ordered Sn0.5Ge0.5Se (C2/m, monoclinic), -1% uniaxial strain parallel to [0001]
functional: r2SCAN meta-GGA
distance from tin to the furthest atom in its first coordination sphere: 2.974 Å
average transverse strain: 0.325 %

Sn3MoS6Se2 (C2/m, monoclinic), at 3 GPa
functional: r2SCAN meta-GGA
distance from tin to the furthest atom in its first coordination sphere: 2.677 Å
relative volume change: -6.377 %

SnGa4Sb2Te (Fmm2, orthorhombic), under biaxial strain of +0.8% in the (001) plane
functional: r2SCAN meta-GGA
distance from tin to the furthest atom in its first coordination sphere: 2.617 Å
ε_⊥ (normal to the (001) plane): -0.672 %

Sn3GeTe4 (P2/c), +3% uniaxial strain along [001]
functional: r2SCAN meta-GGA
distance from tin to the furthest atom in its first coordination sphere: 3.430 Å
average transverse strain: -0.930 %

Ba3Zn2Sn4 (C2/m), +1% biaxial strain in the (001) plane
functional: r2SCAN meta-GGA
distance from tin to the furthest atom in its first coordination sphere: 2.927 Å
ε_⊥ (normal to the (001) plane): -0.473 %

TlSnAgS3 (Cmcm, orthorhombic), under biaxial strain of -0.8% in the (001) plane
functional: r2SCAN meta-GGA
distance from tin to the furthest atom in its first coordination sphere: 3.015 Å
ε_⊥ (normal to the (001) plane): 0.457 %

ordered SnSe0.5Te0.5 (Pmn2_1, orthorhombic)
functional: r²SCAN+rVV10
distance from tin to the furthest atom in its first coordination sphere: 2.968 Å

Sn3MgPbSe2Te3 (Amm2, orthorhombic), under biaxial strain of +0.5% in the (001) plane
functional: r2SCAN meta-GGA
distance from tin to the furthest atom in its first coordination sphere: 3.558 Å
ε_⊥ (normal to the (001) plane): -0.101 %

ordered SnPbSe0.5Te1.5 (Cmmm, orthorhombic), at 2 GPa
functional: r2SCAN meta-GGA
distance from tin to the furthest atom in its first coordination sphere: 3.210 Å
relative volume change: -4.023 %

ordered SnS0.25Se0.75 (C2/m, monoclinic), -1.6% uniaxial strain parallel to [001]
functional: r2SCAN meta-GGA
distance from tin to the furthest atom in its first coordination sphere: 3.006 Å
average transverse strain: 0.500 %

Sn3Bi2Se3Te3 (C2/m), +3% biaxial strain in the (010) plane
functional: r2SCAN meta-GGA
distance from tin to the furthest atom in its first coordination sphere: 3.303 Å
ε_⊥ (normal to the (010) plane): -0.769 %

ordered Cu2CdSn0.5Si0.5SSe3 (Cm, monoclinic), +1% uniaxial strain parallel to [001]
functional: HSE06 hybrid DFT
distance from tin to the furthest atom in its first coordination sphere: 2.535 Å
average transverse strain: -0.381 %

PtSnTi2S8 (P2/m, monoclinic), under biaxial strain of +1% in the (001) plane
functional: r²SCAN+D3(BJ)
distance from tin to the furthest atom in its first coordination sphere: 2.576 Å
ε_⊥ (normal to the (001) plane): -0.922 %

ordered Cu2Sn0.5Ge0.5Te3 (Cm, monoclinic), +1% uniaxial strain parallel to [010]
functional: r2SCAN meta-GGA
distance from tin to the furthest atom in its first coordination sphere: 2.862 Å
average transverse strain: -0.282 %

SnSi2 (Pmna, orthorhombic), +3% uniaxial strain parallel to [010]
functional: r2SCAN meta-GGA
distance from tin to the furthest atom in its first coordination sphere: 2.847 Å
average transverse strain: -0.910 %

Co3Cu3Sn2 (Pmmm), -1% uniaxial strain along [010]
functional: GGA-PBEsol
distance from tin to the furthest atom in its first coordination sphere: 2.657 Å
average transverse strain: 0.365 %

Sn2CuAuPd4 (Pmmm, orthorhombic)
functional: r2SCAN meta-GGA
distance from tin to the furthest atom in its first coordination sphere: 2.946 Å

ZnSnO2 (P2_1/m, monoclinic), at 15 GPa
functional: r²SCAN+D3(BJ)
distance from tin to the furthest atom in its first coordination sphere: 2.196 Å
relative volume change: -15.35 %

Cu3Ti-type SnCu3
functional: r2SCAN meta-GGA
distance from tin to the furthest atom in its first coordination sphere: 2.766 Å

Sn2HfS5Se (Cm, monoclinic), at 1.5 GPa
functional: r²SCAN+rVV10
distance from tin to the furthest atom in its first coordination sphere: 2.664 Å
relative volume change: -4.448 %

SnGe5Se12 (C2, monoclinic), +2% uniaxial strain parallel to [100]
functional: r2SCAN meta-GGA
distance from tin to the furthest atom in its first coordination sphere: 2.561 Å

SnCdO2 (Pmn2_1, orthorhombic), +0.75% uniaxial strain parallel to [010]
functional: r²SCAN+rVV10
distance from tin to the furthest atom in its first coordination sphere: 2.167 Å
average transverse strain: -0.103 %

alpha-tin(II) selenide
functional: r²SCAN+rVV10
distance from tin to the furthest atom in its first coordination sphere: 2.776 Å

MoSnSe4 (Cm, monoclinic), at 2 GPa
functional: r²SCAN+rVV10
remark: doubtful: two programs disagree under rev-vdW-DF2
distance from tin to the furthest atom in its first coordination sphere: 2.816 Å